When the splitting of surface-bound ZnCl into adsorbed zinc and chlorine atoms on Co(0001) is calculated with optB88-vdW//rev-vdW-DF2 (remark: the same calculation in rev-vdW-DF2 missed its lab check; no saddle was found on the path), the maximum energy along the proposed reaction path, relative to the adsorbed reactant is 0.13 eV. We ran RPBE//rev-vdW-DF2 on the dissociation of TaF5* into TaF4* and F* on N-terminated ε-TaN(10-11) (remark: no saddle was found on the path) and found that its maximum energy along the proposed reaction path, relative to the adsorbed reactant is 0.02 eV and its maximum energy along the proposed reaction path, relative to the gas-phase reactant is -2.02 eV. When the reaction Ru(chd)(CO)2* → Ru(chd)(CO)* + CO* on Ru(10-11) (chd: 1,3-cyclohexadiene) is calculated with r2SCAN+rVV10//rev-vdW-DF2 (remark: the same calculation in rev-vdW-DF2 missed its lab check; no saddle was found on the path), the maximum energy along the proposed reaction path, relative to the adsorbed reactant is 0.25 eV. When the bond-breaking step MoO2Br2* → MoOBr2* + oxygen adatom on molybdenum (110) with a preadsorbed NH density of 10.7 nm⁻² (1.12 nm² cell) is calculated with rev-vdW-DF2 (remark: this method missed its lab check on clean surfaces' barriers; the layer rearranges into a higher form than its reference, and a lower one may exist; no saddle, and the path may rise further), the maximum energy along the proposed reaction path, relative to the adsorbed reactant is 0.56 eV and the maximum energy along the proposed reaction path, relative to the gas-phase reactant is -2.23 eV. We ran rev-vdW-DF2 on the reaction AlCpI2* → AlCpI* + I* on Al/Co-terminated CoAl(110) (remark: this method missed its lab check; a bond is so stretched that an adsorbate may be little more than its pieces; close to its periodic image, so may depend on the cell's size; the barrier may be far too high, as the path may not begin at the reactant's lowest pose; no saddle was found on the path) and found that its maximum energy along the proposed reaction path, relative to the adsorbed reactant is 0.46 eV. When transfer of the cyclic CCHCHCHCH ligand from adsorbed Ir(cyclo[CCHCHCHCH])(CO)2 to the Ir(211) surface, giving Ir(CO)2* and cyclo[CCHCHCHCH]* is calculated with rev-vdW-DF2 (remark: this method missed its lab check; no saddle, and the path may rise further), the maximum energy along the proposed reaction path, relative to the adsorbed reactant is 0.49 eV. We ran r2SCAN+rVV10//rev-vdW-DF2 on the reaction SiI4* → SiI3* + I* on Si-terminated ZrSi2(021) (axes c < a < b) (remark: the same calculation in rev-vdW-DF2 missed its lab check; the barrier may be far too high, as the path may not begin at the reactant's lowest pose; it probably has a faster way to split; no saddle, as the path falls straight to the products) and found that its maximum energy along the proposed reaction path, relative to the adsorbed reactant is 0.62 eV and its maximum energy along the proposed reaction path, relative to the gas-phase reactant is -0.88 eV. When the reaction TiF* → Ti* + F* on Si-terminated C54-TiSi2(111) precovered with 8.8 Si per nm² (1.36 nm² cell) is calculated with r2SCAN+rVV10//rev-vdW-DF2 (remark: the same calculation in rev-vdW-DF2 missed its lab check on clean surfaces' barriers; the surface itself rearranges; no saddle was found on the path), the maximum energy along the proposed reaction path, relative to the adsorbed reactant is 0.85 eV, the energy of the highest point on the proposed reaction path with respect to the isolated adsorbed products is 0.22 eV and the difference in the proposed energy profile's maximum, precovered minus clean surface, with the gas phase as energy zero is -0.37 eV.